Computed values

ZnTe [F-43m], neutral O interstitial, 32-atom cell / DFT (PBE) / computed widest gap near the Fermi level 1.124 eV / computed gap between filled and empty levels 1.124 eV [experiment: undoped ZnTe (sphalerite, F-43m): band gap 2.2 eV]
PbSiC2 [R3m], under -1% of biaxial strain in the (0001) plane (on the ordered crystal's own axes) / r2SCAN+D3(BJ) / computed widest gap near the Fermi level 0.647 eV / computed gap between filled and empty levels 0.647 eV
O2 Zr1 [P4₂/nmc], under -1.2% of biaxial strain in the (001) plane / DFT (PBEsol) / computed widest gap near the Fermi level 4.062 eV / computed gap between filled and empty levels 4.062 eV [experiment: unstrained O2 Zr1 (tetragonal, P42/nmc): band gap 5.8 eV]
hexagonal Na3Sb [P63/mmc] / WC / computed widest gap near the Fermi level 0.420 eV / computed gap between filled and empty levels 0.420 eV [experiment: band gap 1.1 eV (α)]
CsRbO6Cl2 [R3m], I substituting for Cl (site 2 of 2), 1 in 6 / r2SCAN meta-GGA / computed widest gap near the Fermi level 4.822 eV / computed gap between filled and empty levels 4.822 eV
Al2PAs [P3m1], neutral Al vacancy (site 5 of 6), 48-atom cell / r2SCAN meta-GGA (remark: doubtful: the moment doesn't fit the electron count, so bands are partly filled on this k-mesh) / computed widest gap near the Fermi level 1.159 eV / computed gap between filled and empty levels 0.000 eV
HfSn3O8 [C222], Si substituting for Sn (site 2 of 2), 1 in 12 / r2SCAN+rVV10 / computed widest gap near the Fermi level 2.742 eV / computed gap between filled and empty levels 2.742 eV
Cd2 Mg1 S3 [I4̄m2] / PBEsol0 / computed widest gap near the Fermi level 3.399 eV / computed gap between filled and empty levels 3.399 eV
Se2 Si1 [Ibam], Cl_{Se} defect, 6.25% Cl / PBE+D3(BJ) / computed widest gap near the Fermi level 1.184 eV / computed gap between filled and empty levels 0.000 eV [experiment: undoped Se2 Si1 (phase not stated): band gap 2.4 eV]
Al1 In3 N4 [P3m1], Zn_{Al} defect, 1 in 4 / HSE06 hybrid DFT / computed widest gap near the Fermi level 1.096 eV / computed gap between filled and empty levels 0.000 eV
HfZrSi2O8 [I-4m2], neutral O interstitial, 36-atom cell / HSE06@PBE / computed widest gap near the Fermi level 6.184 eV / computed gap between filled and empty levels 6.184 eV
As1 In2 P1 [P4̄m2] / r2SCANh / computed widest gap near the Fermi level 1.187 eV / computed gap between filled and empty levels 1.187 eV
SnSi3 [R3] / PW91 / computed widest gap near the Fermi level 0.325 eV / computed gap between filled and empty levels 0.325 eV
Mg1 Te1 [I4/mmm], Sb_{Mg} defect, under +1.5% of biaxial strain in the (001) plane, 12.5% Sb / DFT (PBEsol) / computed widest gap near the Fermi level 0.368 eV / computed gap between filled and empty levels 0.000 eV [experiment: undoped Mg1 Te1 (phase not stated): band gap 3.5 eV (approximate value)]
cubic CeO₂, F_{O} defect, 1 in 16 / DFT (PBEsol) / computed widest gap near the Fermi level 2.049 eV / computed gap between filled and empty levels 0.000 eV [experiment: undoped CeO2 (cubic, Fm-3m): band gap 3.2 eV]
Al1 Ga1 In1 N3 [Cm] / LAK / computed widest gap near the Fermi level 1.902 eV / computed gap between filled and empty levels 1.902 eV